compound & case & theory & remark & result \\
\hline
freestanding (111)-oriented monoclinic Hf₀.₅Zr₀.₅O₂ (P21/c) thin film with a thickness of 5 cation layers & alternating Hf/Zr atomic layers, clean surfaces & r2SCAN+rVV10 & not checked against measurements & mean bond length in cation plane 1 from each surface, averaged over both sides 2.107 Å; mean bond length in cation plane 2 from each surface, averaged over both sides 2.130 Å; mean bond length in cation plane 3 from each surface, averaged over both sides 2.131 Å \\
a free-standing (111) film of 8 cation layers cut from polar orthorhombic (Pca21) HfO2 & polar axis c, bare & r2SCAN+rVV10 & not checked against measurements & mean bond length in cation plane 1 from the P+ surface 2.104 Å; mean bond length in cation plane 2 from the P+ surface 2.122 Å; mean bond length in cation plane 3 from the P+ surface 2.123 Å; mean bond length in cation plane 4 from the P+ surface 2.123 Å; mean bond length in cation plane 5 from the P+ surface 2.123 Å; mean bond length in cation plane 6 from the P+ surface 2.122 Å \\
freestanding (001)-oriented monoclinic ZrO₂ (P21/c) thin film with a thickness of 6 cation layers & clean surface, 2×1 supercell & r2SCAN+rVV10 & not checked against measurements & mean bond length in cation plane 1 from each surface, averaged over both sides 2.053 Å; mean bond length in cation plane 2 from each surface, averaged over both sides 2.141 Å; mean bond length in cation plane 3 from each surface, averaged over both sides 2.145 Å \\